DFT results

HSE06 predicts that Mg2CuAlSe4 (space group I-4, tetragonal) (pressure: 6 GPa) has a calculated min. direct gap of 3.138 eV and a hole effective mass (harmonic mean over directions) of 0.604 m₀. PBEsol gives LaRu2SiP (space group I4mm, tetragonal) (constrained to the SrRu2SiP lattice) an electronic DOS in a window of about ±0.2 eV centered on the Fermi energy of 0.462 states/eV per atom. PBEsol gives Cd5MgS5Se (space group Cm, monoclinic) a volume per atom of 25.0 A^3/atom. PBEsol predicts that Rh3Te2 (space group R32, rhombohedral) has an electronic DOS in a window of about ±0.2 eV centered on the Fermi energy of 0.646 states/eV per atom. r2SCAN gives La4Pt2Pd2As3P (space group C2, monoclinic) (biaxially strained by -1% in the (001) plane) a ⟨σ∥⟩ (tension positive) of -2.703 GPa. r2SCAN+D3(BJ) predicts that LiAsO2 (space group P4/nmm, tetragonal) has a median energy of optical transitions of 3.967 eV. PBEsol predicts that SnPd2SbBi2 (space group Cm) has a K0 of 90 GPa. mBJ predicts that Li4Sr4As3P (space group Pm) (at 2 GPa) has an average electron effective mass of 0.52 m₀. HSE06 gives CuFePb (space group P4/nmm) (remark: doubtful: it includes the strain energy of another functional's geometry) an E_f of 0.24 eV per atom. PBEsol predicts that Ga2AlB2N5 (space group R3m, rhombohedral) has a calculated min. direct gap of 3.263 eV. GLLB-SC predicts that Sr2GeS3 (space group C2/c) (on the lattice of Sr2SnS3) has a hole effective mass (harmonic mean over directions) of 1.443 m₀. HSE06 gives GaAl6P7 (space group R3m, rhombohedral) a calculated bandgap energy of 2.21 eV. rSCAN predicts that RuAl3Co2 (space group P3m1, trigonal) has an electronic DOS in a window of about ±0.2 eV centered on the Fermi energy of 0.744 states/eV per atom, a spin polarization near EF of -20.14 % and a largest local spin magnetic moment μ_spin of 2.215 μ_B. DD-PBE0 predicts that CsAgC2 (space group P42/mmc, tetragonal) has a calculated bandgap energy of 4.39 eV. PBEsol gives Li2AgAsSeS3 (space group Cm) (+2.4% biaxial strain in the (100) plane) an E(ε) − E(0) of 4.687 meV per atom and a ⟨σ∥⟩ (tension positive) of 1.526 GPa. r2SCAN predicts that Ti2Co3Ga (space group R-3m, rhombohedral) has a volume per atom of 12.6 A^3/atom. v2-sregTM gives Mo2NiAs (space group P21/m, monoclinic) a calculated bandgap energy of 0.00 eV. r2SCAN predicts that Ca2AuO2Cl (space group R-3m, rhombohedral) (remark: doubtful) has a hole effective mass (harmonic mean over directions) of 7.491 m₀. r2SCAN gives Pb3S2Te (space group C2/c, monoclinic) (remark: doubtful) an average electron effective mass of 0.17 m₀. PBEsol gives Na2Ga2SeTe3 (space group Fmm2, orthorhombic) a cell length a of 6.653 Å, a unit-cell parameter b of 11.36 Å, a c of 11.21 Å, a crystal density of 5.073 g/cm3, a mean nearest-neighbor separation of 2.742 Å and a distance from gallium to the closest atom in its first coordination shell of 2.448 Å. MACE-MPA-0 (machine-learned potential) predicts that PbSnS2 (space group Amm2, orthorhombic) (remark: doubtful: it includes the strain energy of another functional's geometry) has an E_f of -0.46 eV per atom. LDA predicts that MnB2 (space group P6/mmm, hexagonal) (remark: not the ground state) has an electronic DOS in a window of about ±0.2 eV centered on the Fermi energy of 0.328 states/eV per atom, an average band velocity magnitude at EF of 4.859 10⁵ m/s, a spin polarization near EF of -2.88 % and a largest local spin magnetic moment μ_spin of 1.645 μ_B. Experiment gives it an ordered moment of 2.6 μB (for Mn, 77 K). mBEEF predicts that MoZnO2 (space group R-3m) (remark: doubtful: it includes the strain energy of another functional's geometry) has an E_f of -1.29 eV per atom. r2SCAN predicts that NbRuCoGa (space group F-43m, cubic) (constrained to the NbRuCoAl lattice) has a mean nearest-neighbor separation of 2.628 Å and a mean Ga-site bond distance (CN = 8) of 2.628 Å.